aluminium nitride (AlN), V_N–Zr_Al pair, charge +1, spin 1/2, about Cs symmetry, nucleus: Al with 3 N at 1.86 to 1.90 Å, 3.04 Å from the atom with the most spin, mean of 2 alike by DD-PBE0 on HSE06 geometries → quadrupole coupling constant C_Q(²⁷Al) 10.2 MHz, net spin within the atom's Voronoi cell 0.053 electrons
corundum (aluminum(III) oxide), La_Al–Ca_Al pair, charge 0, spin 1/2, about C1 symmetry, nucleus: Al with 6 O at 1.80 to 1.99 Å, 1.96 Å from the atom with the most spin by DD-PBE0 on HSE06 geometries → quadrupole coupling constant C_Q(²⁷Al) 3.96 MHz, net spin within the atom's Voronoi cell -0.009 electrons
HfZrO4 in Pc, Al on Hf's site next to Ta on Hf's site, polar orthorhombic phase, Hf and Zr in alternate (001) planes, charge -1, spin 1/2, about C1 symmetry, nucleus: Al with 6 O at 1.89 to 2.12 Å, part of the defect, 3.75 Å from the atom with the most spin by PBEsol on HSE06 geometries → quadrupole coupling constant C_Q(²⁷Al) 2.55 MHz, net spin within the atom's Voronoi cell 0.000 electrons
tetragonal SrTiO3 in I4/mcm, Al on Ti's site next to F on O's site, charge +1, spin 1/2, on the O site with 4 Sr and 2 Ti at a mean 2.49 Å, about C1 symmetry, nucleus: Al with 5 O at 1.87 to 1.88 Å and 1 F at 2.00 Å, part of the defect, 1.87 Å from the atom with the most spin by r2SCAN on HSE06 geometries (remark: some of the distortion may be the host's own) → quadrupole coupling constant C_Q(²⁷Al) 6.95 MHz, net spin within the atom's Voronoi cell -0.010 electrons
hafnon (hafnium(IV) silicate), F_O–Al_Si pair, charge +1, spin 1/2, about C1 symmetry, nucleus: Al with 3 O at 1.68 to 1.79 Å and 1 F at 1.73 Å, part of the defect, 1.79 Å from the atom with the most spin by r2SCAN on HSE06 geometries → quadrupole coupling constant C_Q(²⁷Al) -19.4 MHz, net spin within the atom's Voronoi cell -0.005 electrons
monoclinic ZrO2 in P21/c, Al on Zr's site next to Al on Zr's site, charge -1, spin 1/2, about C1 symmetry, nucleus: Al with 6 O at 1.88 to 2.01 Å, part of the defect, 1.92 Å from the atom with the most spin by r2SCAN on HSE06 geometries (remark: this charge is never the stable one) → quadrupole coupling constant C_Q(²⁷Al) 3.30 MHz, net spin within the atom's Voronoi cell -0.007 electrons
magnesium monoxide (MgO), Ti_Mg–Al_Mg pair, charge 0, spin 3/2, about C2v symmetry, nucleus: Al with 6 O at 1.91 to 1.99 Å, part of the defect, 3.0 Å from the atom with the most spin by HSE06 hybrid DFT → quadrupole coupling constant C_Q(²⁷Al) 2.61 MHz, asymmetry parameter η 0.60, net spin within the atom's Voronoi cell 0.013 electrons, s-projected spin magnetization within the atom's PAW sphere 0.007 electrons, d contribution to the site's PAW-sphere spin magnetisation 0.002 electrons